Computed values

InSiHS (P-3m1) by r2SCAN+rVV10 (remark: or more) -> hole mass in the heaviest direction 50 mₑ
CdPdCa (Pnma) by DFT-r2SCAN -> net magnetic moment 0.0 μB per atom
Pb4O3I2 (C222) by r2SCAN, of the electrons alone, at long wavelengths -> birefringence 0.116, refractive index 2.590
YRh6Ge4 (P-6m2) by DFT-r2SCAN -> volume 15 Å³ per atom
In4LuP5S20 (C2) by r2SCAN+rVV10 -> formation energy -0.6 eV per atom
TlRbTe3 (Cm) by r2SCAN+rVV10 -> density 6.12 g/cm³, cohesive energy 2.68 eV/atom
TcNaSiO6 (F-43m) by DFT-HSE06 -> theoretical band gap 1.2 eV
ThCr2Si2-type Co2SrP2 by r2SCAN+rVV10 (remark: the magnetic order is undecided) -> net magnetic moment 0.2 μB per atom